At the PBEsol+DMFT level, Ir5Co (No. 189) (remark: not the ground state) shows a highest long-lived on-site d-electron moment in the paramagnetic (PM) phase of 0.493 μ_B, a largest instantaneous d-shell magnetic moment of 1.575 μ_B and a quasiparticle mass enhancement factor m*/mb of 1.224. At the PBEsol+DMFT level, Ir3CoSi2 (Pmc21) shows a highest long-lived on-site d-electron moment in the paramagnetic (PM) phase of 0.494 μ_B and a largest instantaneous d-shell magnetic moment of 1.478 μ_B. At the PBEsol+DMFT level, the neutral Va_V defect in V2SnO6 (No. 162) (periodic cell with 27 atoms) shows a highest long-lived on-site d-electron moment in the paramagnetic (PM) phase of 0.491 μ_B and a largest instantaneous d-shell magnetic moment of 1.489 μ_B. According to PBEsol+DMFT, the Cd_Mn defect in Li2MnBr5 (No. 8) (1 of 4 replaced) has a highest long-lived on-site d-electron moment in the paramagnetic (PM) phase of 4.201 μ_B and a largest instantaneous d-shell magnetic moment of 4.288 μ_B. According to PBEsol+DMFT, YFe2GeP (No. 107) has a highest long-lived on-site d-electron moment in the paramagnetic (PM) phase of 0.242 μ_B, a largest instantaneous d-shell magnetic moment of 1.697 μ_B and a quasiparticle mass enhancement factor m*/mb of 1.333. According to PBEsol+DMFT, Cu2V2O7 (Fdd2) (remark: not the ground state) has a highest long-lived on-site d-electron moment in the paramagnetic (PM) phase of 0.888 μ_B and a largest instantaneous d-shell magnetic moment of 0.967 μ_B. According to PBEsol+DMFT, RhCo4 (No. 166) has a highest long-lived on-site d-electron moment in the paramagnetic (PM) phase of 0.869 μ_B, a largest instantaneous d-shell magnetic moment of 1.660 μ_B and a quasiparticle mass enhancement factor m*/mb of 2.284. According to PBEsol+DMFT, FeIrB (No. 43) has a highest long-lived on-site d-electron moment in the paramagnetic (PM) phase of 2.184 μ_B and a largest instantaneous d-shell magnetic moment of 2.564 μ_B. At the PBEsol+DMFT level, the (11-20) facet of Mn4ZnGaC2 (No. 187) (thickness t = 4.3 Å) shows a highest long-lived on-site d-electron moment in the paramagnetic (PM) phase of 2.748 μ_B and a largest instantaneous d-shell magnetic moment of 3.091 μ_B. At the PBEsol+DMFT level, the (010) surface of CuFe2S3 (Pnma) (4.8 Å film) (remark: doubtful: differences from other cells or methods may come from unequal k-meshes, smearings or other settings) shows a highest long-lived on-site d-electron moment in the paramagnetic (PM) phase of 1.340 μ_B, a largest instantaneous d-shell magnetic moment of 2.241 μ_B and a quasiparticle mass enhancement factor m*/mb of 2.485. At the PBEsol+DMFT level, the (110) facet of TiMnCoGe (No. 216) (thickness t = 6.1 Å) shows a highest long-lived on-site d-electron moment in the paramagnetic (PM) phase of 2.772 μ_B and a largest instantaneous d-shell magnetic moment of 3.113 μ_B. At the PBEsol+DMFT level, cobalt distannide (CoSn2) (No. 140) shows a highest long-lived on-site d-electron moment in the paramagnetic (PM) phase of 0.174 μ_B and a largest instantaneous d-shell magnetic moment of 1.392 μ_B. At the PBEsol+DMFT level, As substituting for Sb in CuSbSe (P213) (1 in 8) shows a highest long-lived on-site d-electron moment in the paramagnetic (PM) phase of 0.012 μ_B and a largest instantaneous d-shell magnetic moment of 0.418 μ_B. At the PBEsol+DMFT level, the neutral F_i defect in vanadium(III) fluoride (VF3) (No. 221) (periodic cell with 32 atoms) shows a highest long-lived on-site d-electron moment in the paramagnetic (PM) phase of 1.824 μ_B and a largest instantaneous d-shell magnetic moment of 1.992 μ_B. At the PBEsol+DMFT level, HfZr2CrN4 (I-4m2) shows a highest long-lived on-site d-electron moment in the paramagnetic (PM) phase of 3.073 μ_B and a largest instantaneous d-shell magnetic moment of 3.316 μ_B. At the PBEsol+DMFT level, CoAl5 (No. 164) shows a highest long-lived on-site d-electron moment in the paramagnetic (PM) phase of 0.367 μ_B, a largest instantaneous d-shell magnetic moment of 1.434 μ_B and a quasiparticle mass enhancement factor m*/mb of 1.352. According to PBEsol+DMFT, the Si_Al defect in RuFeAl2 (No. 225) (1 of 16 replaced) (remark: doubtful: the result may owe much to the strain of another method's geometry) has a highest long-lived on-site d-electron moment in the paramagnetic (PM) phase of 1.560 μ_B and a largest instantaneous d-shell magnetic moment of 2.123 μ_B. At the PBEsol+DMFT level, a vanadium-for-Ti substitution in ZrTi2Mo (No. 123) (1 of 16 replaced) shows a highest long-lived on-site d-electron moment in the paramagnetic (PM) phase of 0.384 μ_B and a largest instantaneous d-shell magnetic moment of 1.916 μ_B. At the PBEsol+DMFT level, ordered Hf0.5Ti0.5Cr3C2N2 (No. 2) shows a highest long-lived on-site d-electron moment in the paramagnetic (PM) phase of 0.388 μ_B, a largest instantaneous d-shell magnetic moment of 1.943 μ_B and a quasiparticle mass enhancement factor m*/mb of 1.449. At the PBEsol+DMFT level, Co3Ga (No. 225) shows a highest long-lived on-site d-electron moment in the paramagnetic (PM) phase of 1.693 μ_B and a largest instantaneous d-shell magnetic moment of 1.912 μ_B. At the PBEsol+DMFT level, a neutral Ga-on-La antisite in La3CoGa3Ge2 (P31m) (27-atom cell) shows a highest long-lived on-site d-electron moment in the paramagnetic (PM) phase of 0.317 μ_B and a largest instantaneous d-shell magnetic moment of 1.492 μ_B. According to PBEsol+DMFT, CsFeMo2O8 (P-3) (remark: not the ground state) has a highest long-lived on-site d-electron moment in the paramagnetic (PM) phase of 4.642 μ_B and a largest instantaneous d-shell magnetic moment of 4.678 μ_B. At the PBEsol+DMFT level, the (110) facet of dimanganese arsenide (Mn2As) (No. 216) (thickness t = 3.9 Å) shows a highest long-lived on-site d-electron moment in the paramagnetic (PM) phase of 3.252 μ_B and a largest instantaneous d-shell magnetic moment of 3.484 μ_B. According to PBEsol+DMFT, the W_Au defect in A15 Ti3Au (25% W substitution) has a highest long-lived on-site d-electron moment in the paramagnetic (PM) phase of 0.227 μ_B and a largest instantaneous d-shell magnetic moment of 1.663 μ_B. According to PBEsol+DMFT, the (10-11) facet of TiPt2Al4 (No. 166) (thickness t = 10.9 Å) has a highest long-lived on-site d-electron moment in the paramagnetic (PM) phase of 0.581 μ_B, a largest instantaneous d-shell magnetic moment of 1.736 μ_B and a quasiparticle mass enhancement factor m*/mb of 1.212. According to PBEsol+DMFT, the (10-10) facet of manganese monogermanide (MnGe) (No. 191) (thickness t = 11.6 Å) has a highest long-lived on-site d-electron moment in the paramagnetic (PM) phase of 2.542 μ_B and a largest instantaneous d-shell magnetic moment of 2.980 μ_B. At the PBEsol+DMFT level, Cr3NAs (I4/mcm) shows a highest long-lived on-site d-electron moment in the paramagnetic (PM) phase of 1.265 μ_B, a largest instantaneous d-shell magnetic moment of 2.436 μ_B and a quasiparticle mass enhancement factor m*/mb of 2.326. According to PBEsol+DMFT, IrCo2Al4 (No. 166) has a highest long-lived on-site d-electron moment in the paramagnetic (PM) phase of 0.184 μ_B, a largest instantaneous d-shell magnetic moment of 1.325 μ_B and a quasiparticle mass enhancement factor m*/mb of 1.305. According to PBEsol+DMFT, perovskite thulium manganite has a highest long-lived on-site d-electron moment in the paramagnetic (PM) phase of 3.756 μ_B and a largest instantaneous d-shell magnetic moment of 3.902 μ_B. According to PBEsol+DMFT, BaYCo4P4 (P4/mmm) has a highest long-lived on-site d-electron moment in the paramagnetic (PM) phase of 0.269 μ_B and a largest instantaneous d-shell magnetic moment of 1.397 μ_B. At the PBEsol+DMFT level, the (110) facet of Ti4Ta2C5 (No. 12) (thickness t = 4.4 Å) shows a highest long-lived on-site d-electron moment in the paramagnetic (PM) phase of 0.099 μ_B, a largest instantaneous d-shell magnetic moment of 1.541 μ_B and a quasiparticle mass enhancement factor m*/mb of 1.068. According to PBEsol+DMFT, the (110) facet of TiPt2Al (No. 123) (thickness t = 4.0 Å) has a highest long-lived on-site d-electron moment in the paramagnetic (PM) phase of 0.426 μ_B, a largest instantaneous d-shell magnetic moment of 1.628 μ_B and a quasiparticle mass enhancement factor m*/mb of 1.398.